Simulation summary

r²SCAN run on Cu3Ba2O2Se2 [I4/mmm, no. 139] finished: shortest Cu–O bond length = 2.03 angstrom, shortest Cu–Se bond length = 2.49 angstrom, shortest Ba–O bond length = 2.71 angstrom
r2SCAN+U run on RhNi3Rb2F12 [R-3m, no. 166] finished: shortest Ni–F bond length = 1.93 angstrom, shortest Rh–F bond length = 1.95 angstrom, shortest Rb–F bond length = 2.98 angstrom